According to DFT-HSE06, a neutral In self-interstitial in AlIn5As5Sb (P3m1) (simulation box of 36 atoms) has a calculated HOMO-LUMO gap of 0.000 eV. At the mBEEF level, a HgCd2S2Se(010) slab (Imm2) (d_slab = 6.3 Å) shows an IP of 5.89 eV. According to DFT-HSE06, an InIrNb(10-10) slab (P-62m) (d_slab = 20.0 Å) has an E_vac − EF of 4.39 eV. According to DFT-r2SCAN, TaSr6O8 (Fm-3m) has a DOS within ~0.4 eV of EF of 0.279 states/eV per atom. At the HISS+SOC level, the (001) surface of CsHS2O7 (P-1) (8.6 Å film) shows a calculated bandgap energy of 7.87 eV. According to DFT-HSE06, MoNa4N2O2 (P-1) has a calculated bandgap energy of 3.48 eV. According to PBEsol+DMFT, Pt substituting for Ca in CaCuO2 (P4/mmm) (1 in 8) has a largest lasting magnetic moment of any d shell in the paramagnetic regime of 0.018 μB and a maximum equal-time d-shell moment of 0.451 μB. At the DFT-r2SCAN level, Ga replacing As in Ni2As (Fm-3m) (12.5% Ga doping) shows a DOS within ~0.4 eV of EF of 0.763 states/eV per atom. At the DFT-PBEsol level, Cd replacing Ag (site 4 of 6) in In2Ag3Au (P3m1) (on 1 of 24 sublattice sites) shows a ΔE_sub of -0.09 eV. At the optB88-vdW level, Nb2SnPtS8 (Pm) (remark: doubtful: it includes the strain energy of another functional's geometry) shows a formation energy from the elements of -0.81 eV/atom. At the DFT-PBEsol level, a ZrHfCSi(110) slab (P4/mmm) (d_slab = 10.0 Å) shows an E_vac − EF of 4.54 eV. According to AM05, a NiCoAs(10-10) slab (P-62m) (d_slab = 20.8 Å) has a DOS within ~0.2 eV of EF of 0.894 states/eV per atom. According to DFT-HSE06, Zn2ScLa (P4/mmm) has a DOS within ~0.2 eV of EF of 0.832 states/eV per atom and an average electron speed at the Fermi level of 3.193 10⁵ m/s. According to DFT-r2SCAN, a chromium diarsenide(110) slab (Cmc21) (d_slab = 8.8 Å) has a maximum atom-resolved spin moment of 3.185 μB. At the HISS level, InZn2Rh8Sc4Ge (C2/m) shows a calculated bandgap energy of 0.00 eV. At the DFT-r2SCAN level, a CoHf2Ge2(100) slab (P4/mbm) (d_slab = 9.3 Å) shows a specific surface energy of 1.78 J m⁻².